When a Si interstitial (Si_{i}) in Ru2Si in Pnma is calculated with DFT (r2SCAN) (remark: this method missed its lab check on diffusion in compounds; a lower path may exist), the migration barrier (along a) is 1.03 eV, the activation energy of diffusion, formation plus migration (along a, stoichiometric crystal at 300 °C) is 3.99 eV, the migration barrier counted from the lowest metastable state on its path (along a) is 0.44 eV, the migration barrier (along b) is 0.81 eV, the activation energy of diffusion, formation plus migration (along b, stoichiometric crystal at 300 °C) is 3.77 eV and the migration barrier (along c) is 0.93 eV.

When Ni migration by the interstitial mechanism in TiTaN2 in I41/amd (an ordered alloy) is calculated with DFT (r2SCAN) (remark: not checked against measurements), the migration barrier (along [100]) is 0.90 eV, the migration barrier (in all three dimensions) is 0.96 eV and the solution energy at the highest saddle (against bulk Ni) is 6.44 eV.

We ran ωB97M-V//r2SCAN+rVV10 on CO on clean AlN(10-10) (coverage 1.08 per nm², intact) (remark: not checked against measurements) and found that its adsorption energy (negative if bound) is -0.65 eV.

When P on Si's site next to a vacancy of N in beta-Si3N4 in P63/m (charge -1, spin 1/2, on the N site with 3 Si at a mean 1.74 Å, about C1 symmetry, nucleus: Si with 3 N at 1.78 to 1.83 Å, 2.82 Å from the atom with the most spin) is calculated with DD-PBE0 on HSE06 geometries (remark: this charge is never the stable one; the isotropic part lacks core polarization), the isotropic ²⁹Si hyperfine coupling a is -402 MHz and the axial ²⁹Si hyperfine coupling b (A∥ = a + 2b) is -20.0 MHz.

We ran RPBE//rev-vdW-DF2 on the reaction CH2CHCH2* + O* → CH2CCH2* + OH* on Cu(111) and found that its activation barrier from the separately adsorbed reactants is 1.17 eV.

When the reaction C2H5* + O* → C2H4* + OH* on the Mo(110) surface is calculated with harmonic transition-state theory on rev-vdW-DF2 (remark: this method missed its lab check on barriers), the log10 of the forward rate constant in s⁻¹ (200 °C, per site at unit coverages) is 1.0, the log10 of the forward rate constant in s⁻¹ (300 °C, per site at unit coverages) is 3.1, the log10 of the forward rate constant in s⁻¹ (400 °C, per site at unit coverages) is 4.6 and the log10 of the backward rate constant in s⁻¹ (300 °C, per site at unit coverages) is 8.0.

When Ta incorporated on the Al sublattice (Ta_{Al}) in zinc-blende AlAs (neutral, 2 unpaired electrons) is calculated with DFT (r2SCAN), the on-site force constant of Ta (in any direction) is 14.7 eV/Å².

When the reaction H(g) + H* → H2(g) (abstraction by a radical) at a surface Si atom on Si(001)-(2×1):H at an in-plane strain of −1.5% (2.29 nm² cell) is calculated with ωB97M-V//r2SCAN+rVV10 with a CCSD(T) cluster correction (remark: not checked against measurements), the reaction energy (from the separated reactants to the separated products) is -1.03 eV, the reaction energy (from the separated reactants to the adsorbed products, before desorption) is -1.07 eV and the desorption energy of the gaseous product is 0.03 eV.

When the H-S pair, with H interstitial and S substituting off-center for Al, in Al in Fm-3m (108-site supercell) is calculated with RPBE on rescaled r2SCAN geometries (remark: not checked against measurements; takes r2SCAN's k-mesh correction, which is too large for this functional; may include binding to the vacancy beside S; only an order of magnitude, with no vibrational entropy), the log10 of the equilibrium pairing constant (the pairs' concentration over the product of the lone atoms', all per host atom, in dilute solution at 100 °C) is 4.0 and the log10 of the equilibrium pairing constant (the pairs' concentration over the product of the lone atoms', all per host atom, in dilute solution at 400 °C) is 2.1.

We ran HSE06 ΔSCF on r2SCAN+rVV10 geometries on a Hf atom (in C4H15HfN2O3Si; bonded to 3 O and N, and to 2 O of the surface) of the adsorbed product of the step Hf-O-H* + SiH(NMe2)3 → Hf-O-SiH(NMe2)2* + HNMe2 (earlier: HfCl4 binds at O-H and loses Cl as HCl, then H2O replaces the grafted group's Cl with OH, releasing HCl (three times)) on hydroxylated α-cristobalite SiO2(101) (single silanols, 4.9 OH/nm²) (coverage 0.61 per nm²) (remark: not checked against measurements; the product may have lower forms; less sure for a transition metal in a compound) and found that its core-level Hf 4f7/2 binding-energy shift (relative to Hf bonded to 4 Cl in gaseous HfCl4) is -1.70 eV.

We ran ωB97X-D3(BJ) on gaseous Ge(GeH3)Cl3⁺ (doublet, cation of: trichloro(germyl)germane) and found that its Hirshfeld charge on the central Ge atom is 0.44 e, its Hirshfeld charge on the germyl ligand is 0.49 e, its Hirshfeld charge on each Cl atom is 0.03 e, its Hirshfeld spin population on the central Ge atom is 0.25, its Hirshfeld spin population on the germyl ligand is 0.41 and its Hirshfeld spin population on each Cl atom is 0.11.

When gaseous Ga2(dmap)2(Me)4 (from the crystal with space group P21/c, 4 formula units per primitive cell, hypothetical packing copied from the In analogue, an ordered model of a disordered crystal) is calculated with rev-vdW-DF2, the dipole moment is 0.00 D, the mean Ga-O bond length is 2.023 Å, the mean Ga-C bond length is 1.979 Å and the mean Ga-N bond length is 2.605 Å.